Simulation summary

r²SCAN molecular dynamics gives one impact of a neutral 15 eV Ar atom on Cl-terminated Si0.5Ge0.5(100)-(2×1) (one Cl per dimer atom) (incident along the normal, aimed at a point 0.1 Å from the highest Si atom, on a line that passes 0.64 Å from Cl 1.9 Å above the top and 0.10 Å from Si at the top, slab at 0 K, depths below the host's highest atom, negative above it) (remark: one trajectory, not a mean) a nearest-neighbor distance dNN of the projectile at 60 fs of 2.62 Å, a nearest-neighbor distance dNN of the projectile at 98.3 fs of 2.93 Å, a nearest-neighbor distance dNN of the projectile at 182.3 fs of 3.39 Å, a nearest-neighbor distance dNN of the projectile at 266.3 fs of 3.48 Å, a nearest-neighbor distance dNN of the projectile at 350.3 fs of 3.79 Å and a nearest-neighbor distance dNN of the projectile at 434.3 fs of 4.06 Å.
r²SCAN molecular dynamics gives one impact of a neutral 25 eV C atom on clean Si(100) surface with the p(2×2) buckled-dimer reconstruction (incident along the normal, on a line that passes 1.79 Å from Si at the top and 0.84 Å from Si 1.4 Å below the top, slab at 0 K, depths below the host's highest atom, negative above it) (remark: one trajectory, not a mean) a nearest-neighbor distance dNN of the projectile at 0.4 fs of 3.50 Å, a nearest-neighbor distance dNN of the projectile at 3.6 fs of 2.97 Å, a nearest-neighbor distance dNN of the projectile at 6.6 fs of 2.49 Å, a nearest-neighbor distance dNN of the projectile at 9.7 fs of 2.07 Å, a nearest-neighbor distance dNN of the projectile at 12.6 fs of 1.78 Å and a nearest-neighbor distance dNN of the projectile at 15.6 fs of 1.53 Å.
r²SCAN molecular dynamics predicts that one impact of a neutral 25 eV H atom on reconstructed a-Al2O3 surface with F (incident along the normal, on a line that passes 1.32 Å from F 0.7 Å above the top and 1.45 Å from Al 0.5 Å below the top, slab at 0 K, depths below the host's highest atom, negative above it) (remark: one trajectory, not a mean; a learned potential made the glass) has a nearest-neighbor distance dNN of the projectile at 5.7 fs of 0.92 Å, a nearest-neighbor distance dNN of the projectile at 6.5 fs of 0.62 Å, a nearest-neighbor distance dNN of the projectile at 10.3 fs of 0.84 Å, a nearest-neighbor distance dNN of the projectile at 13.4 fs of 1.65 Å, a nearest-neighbor distance dNN of the projectile at 16.4 fs of 1.64 Å and a nearest-neighbor distance dNN of the projectile at 20.3 fs of 2.96 Å.
r²SCAN molecular dynamics predicts that one impact of a neutral 50 eV Ar atom on β-Si3N4(0001) with 6.0 NH2 and 6.0 NH per nm², after adding 5.3 HCl per nm² (incident along the normal, aimed at a point 0.1 Å from the highest Si atom, on a line that passes 1.22 Å from H 4.1 Å above the top and 0.33 Å from H 3.1 Å above the top, slab at 0 K, depths below the host's highest atom, negative above it) (remark: one trajectory, not a mean) has a nearest-neighbor distance dNN of the projectile at 0.8 fs of 2.98 Å, a nearest-neighbor distance dNN of the projectile at 5 fs of 2.40 Å, a nearest-neighbor distance dNN of the projectile at 9.2 fs of 1.89 Å, a nearest-neighbor distance dNN of the projectile at 13.4 fs of 1.61 Å, a nearest-neighbor distance dNN of the projectile at 17.7 fs of 1.52 Å and a nearest-neighbor distance dNN of the projectile at 18.6 fs of 1.54 Å.